Simulation summary

Si₂₇C₁₈O₄₅H₅₄ model of organosilicate glass (SiCOH) with a methyl-to-silicon ratio of 2:3, reaction Si-CH3 + H2S → Si-SH + CH4 of one molecule with one Si-CH3 bond, unreacted host alone, ahead of attack on Si (linked to 3 O, 1 C) with C leaving (linked to 3 H, 1 Si, at 108°/112°/113° to the bond), for one representative linkage of 1.85 Å; r2SCAN+rVV10 (remark: the glass is a bond-switching model); net charge on the attacked Si by Bader partitioning: 3.15 e; partial charge (Bader) on the leaving C: -0.79 e
hydrogenated amorphous silicon carbonitride (a-SiCN:H, 39 at.% H, Si₃₆N₂₂C₂₈H₅₄ cell), reaction Si-N + H2O → Si-OH + H-N of one molecule with one Si-N bond, at one 1.72 Å bond picked as typical, with the attacked Si bonded to 3 N and 1 C, and the leaving N to 1 H and 2 Si at angles of 118° and 128° to the bond, with the molecule beside it, before it reacts; r2SCAN+rVV10 (remark: the glass is a bond-switching model); net charge on the attacked Si by Bader partitioning: 3.05 e; partial charge (Bader) on the leaving N: -1.97 e; net Bader charge on the reacting molecule's O: -1.26 e; Bader charge of the transferred hydrogen: 0.62 e
FSG (SiOF) with 7 at.% F (modeled as Si₃₆F₈O₆₈), reaction Si-F + H2 → Si-H + HF of one molecule with one Si-F bond, at one 1.59 Å bond picked for a low transition state, with the attacked Si bonded to F at 1.59, O at 1.61, O at 1.61 and O at 1.61 Å, and the leaving F to 1 Si, before the molecule comes; r2SCAN+rVV10 (remark: the glass is a bond-switching model); net charge on the attacked Si by Bader partitioning: 3.27 e; partial charge (Bader) on the leaving F: -0.85 e
hydrogenated amorphous silicon carbide (SiC:H) with 42% H (modelled as Si40C44H60), reaction Si-H + H2 → Si-H + H2 of one molecule with one Si-H bond, at one 1.5 Å bond picked as typical, with the attacked Si bonded to 1 H and 3 C, and the leaving H to 1 Si, at the transition state; r2SCAN+rVV10 (remark: the glass is a bond-switching model; other bonds change too); net charge on the attacked Si by Bader partitioning: 2.68 e; partial charge (Bader) on the leaving H: -0.45 e; QTAIM charge of the molecule's attacking H atom: -0.39 e; Bader charge of the transferred hydrogen: 0.08 e
a-SiOCN (11 at.% H, Si₄₀O₄₀N₁₈C₁₀H₁₄ supercell), reaction Si-O + HF → Si-F + H-O of one molecule with one Si-O bond, product of attack on Si with 4 O ligands, at one bond of length 1.63 Å selected for a low TS, leaving O attached to 2 Si at 144° relative to the bond; r2SCAN+rVV10 (remark: the glass is a bond-switching model); net charge on the attacked Si by Bader partitioning: 3.28 e; partial charge (Bader) on the leaving O: -1.46 e; net Bader charge on the reacting molecule's F: -0.86 e; Bader charge of the transferred hydrogen: 0.64 e
a-SiBCN (8 at.% H, Si₂₈B₂₄N₅₄C₈H₁₀ supercell), reaction Si-C + NH3 → Si-NH2 + H-C of one molecule with one Si-C bond, once the molecule has reacted with one 1.82 Å bond taken as typical, where the attacked silicon was bonded to 3 N and 1 C and the departing carbon to 2 B and 2 Si, making angles of 104°, 111° and 119° with the bond; r2SCAN+rVV10 (remark: the glass is a bond-switching model; other bonds change too); net charge on the attacked Si by Bader partitioning: 3.11 e; partial charge (Bader) on the leaving C: -2.10 e; net Bader charge on the reacting molecule's N: -1.66 e; Bader charge of the transferred hydrogen: 0.04 e
amorphous SiO₂ (densified), reaction Si-O + HF → Si-F + H-O of one molecule with one Si-O bond, at a single typical bond 1.63 Å long, where the attacked silicon has 4 Si–O bonds and the leaving oxygen has 2 O–Si bonds 148° apart, ahead of the molecule's arrival; r2SCAN+rVV10 (remark: the glass is a bond-switching model); net charge on the attacked Si by Bader partitioning: 3.26 e; partial charge (Bader) on the leaving O: -1.64 e
amorphous Zn₂SiO₄ network, reaction Si-O + HF → Si-F + H-O of one molecule with one Si-O bond, at one 1.6 Å bond picked for a low transition state, with the attacked Si bonded to 4 O, and the leaving O to 1 Si and 1 Zn at an angle of 109° to the bond, before the molecule comes; r2SCAN+rVV10 (remark: a learned potential made the glass); net charge on the attacked Si by Bader partitioning: 3.22 e; partial charge (Bader) on the leaving O: -1.50 e